First-principles data

## La2Zr2O5Te2 in #139, neutral O monovacancy (VO) (2-fold site), 33-atom cell, from the pure elements
r2SCAN results
E_f: 6.71 eV

## Ge6SSeTe4 in #1, neutral Te monovacancy (VTe) (site 1 of 4), 24-atom cell, from the pure elements
PBEsol results
E_f: 2.08 eV